Calculated properties

hexagonal MoW₃S₈ [P6̄m2, #187] (at T = 600 K) was studied in r²SCAN+rVV10, where its median velocity of phonons carrying heat along the best-conducting direction equals 2.5 km s⁻¹ and its median relaxation time of heat-carrying phonons along the highest-κ direction equals 35 ps.